Task: estimate the r²SCAN+rVV10 result for orthorhombic Na2GeO3 (sodium germanate) (space group Cmc2_1).
Answer: ρ 3.40 g/cm^3, E_hull (compound itself excluded from the hull) -52 meV/atom and crystal binding energy relative to isolated atoms 4.46 eV atom⁻¹
Measurements on it find a density of 3.31 g/cm³ (orthorhombic).

Q: What does revTPSS give for Ta7B2C6 (space group P-3m1)?
A: The ρ is 14.20 g/cm^3 and the DOS(E_F) is 0.32 per eV per atom.

Q: What does r2SCAN give for YPtAs (space group P-6m2)?
A: The ρ is 9.78 g/cm^3, the E_hull (compound itself excluded from the hull) is 12 meV/atom, the crystal binding energy relative to isolated atoms is 5.59 eV atom⁻¹ and the DOS(E_F) is 0.35 per eV per atom.

Q: What does r²SCAN+rVV10 give for Tl2Se2O7 (space group C2/c)?
A: The ρ is 6.00 g/cm^3, the E_hull (compound itself excluded from the hull) is 45 meV/atom and the crystal binding energy relative to isolated atoms is 3.55 eV atom⁻¹.